DFT results

O vacancy in the vicinity of the a-SiO2/a-La2O3 interface (distance to interface 2 = 2.2 Å, in a-La2O3, La coordination number 4) was studied in HSE06 (remark: one site in one model), where its net spin moment (charge state +1) equals 1 μB, its shortest distance across the vacancy, La-La (charge state +1) equals 4.04 Å and its largest Hirshfeld spin of one atom, on La (charge state +1) equals 0.22 μB. Within r2SCAN+rVV10, the reaction H2(g) + CH3* → H* + CH4(g) (exchange with a surface group; the molecule's H atom bonds to the surface group's C atom, and the rest of the molecule stays on the surface) at a surface Ga atom on (110) face of GaP, otherwise bare (hydrogen attached to an adjacent phosphorus atom, in-plane cell area 1.25 nm²) is found to have a zero-point correction to the transition-state energy (relative to the separated reactants) of 0.07 eV and a zero-point correction to the reaction energy (from the separated reactants to the separated products) of 0.16 eV. Within LAK on r2SCAN geometries, an O atom (bonded to 2 In and 1 Ga at 1.86 to 2.16 Å) in amorphous In-Ga-O with In:Ga = 1:1 (defect-free quenched configuration #8) (remark: such values missed their lab check; a learned potential made the glass) is found to have a quadrupole coupling C_Q of ¹⁷O of 4.26 MHz. Within harmonic transition-state theory on RPBE//rev-vdW-DF2, the reaction Ni(iPr-dad)* → Ni* + iPr-dad* on Ni/Si-terminated NiSi(111) (iPr-dad: 1,4-diisopropyl-1,4-diazabutadiene) (remark: the surface itself rearranges; the saddle has no imaginary mode on a rigid slab) is found to have a log10 of the backward rate constant in s⁻¹ (300 °C, per site at unit coverages) of 0.3.